First-principles data

We ran r²SCAN on the 121Sb Mössbauer resonance in BaSbF7 (space group P-1, no. 2) and found that its isomer shift at Sb nuclei (InSb standard) is 10.05 mm/s, its eQV_zz(Sb) is 0.50 mm/s, its electric field gradient (EFG) V_zz at antimony nuclei is -1.13 ×10²¹ V/m² and its asymmetry parameter of the electric field gradient at Sb is 0.62.
When La8As3Se5 (space group R-3m, no. 166) is calculated with r2SCAN+rVV10, the G-modulus is 40.8 GPa, the tensile modulus is 103 GPa, the Poisson's ratio is 0.27, the ρ is 6.27 g/cc, the B is 73.5 GPa and the universal anisotropy factor A_U is 1.8.
We ran r2SCAN+rVV10 on LiNb6Cl19 (space group Pmma, no. 51) and found that its E_above_hull is 0.0 meV per atom, its cohesive energy is 4.28 eV per atom and its ρ is 3.38 g/cc.
We ran r2SCAN shifted to the HSE06 gap on MgSc2F8 (space group C2/m, no. 12) and found that its E_onset (direct absorption, α = 1/μm) is 8.96 eV, its computed E_onset − E_g is 0.25 eV, its E_onset (direct absorption, α = 10/μm) is 9.04 eV, its direct absorption coefficient at 589 nm is 0.00 per μm and its ideal solar cell efficiency η (thickness L = 0.5 μm, direct absorption) is 0.0 %.
We ran r²SCAN on Nb10Sn3Ge3 (space group Fmm2, no. 42) and found that its Nb 4d projected DOS at the Fermi level (states/eV per Nb atom) is 0.67, its Sn 5s projected DOS at the Fermi level (states/eV per Sn atom) is 0.013, its Sn 5p projected DOS at the Fermi level (states/eV per Sn atom) is 0.12, its Ge 4s projected DOS at the Fermi level (states/eV per Ge atom) is 0.014 and its Ge 4p projected DOS at the Fermi level (states/eV per Ge atom) is 0.091.
When Sr2MgPd4Sn3 (space group P-4m2, no. 115) is calculated with r²SCAN, the ρ × λ (worst axis) is 24.6 ×10⁻¹⁶ Ω m².
We ran r2SCAN+U on Cs2USCl5 (space group I4mm, no. 107) and found that its E_above_hull is 61 meV per atom and its ρ is 3.89 g/cc.
When Bi6GaNb3O18 (space group P1, no. 1) is calculated with r2SCAN shifted to the HSE06 gap, the long-wavelength index of refraction is 2.32, the optical dielectric constant is 5.37, the real part of the complex refractive index at 589 nm is 2.40, the birefringence in the long-wavelength limit is 0.066, the birefringence value (Δn) at λ = 589 nm is 0.077 and the Abbe's number is 24.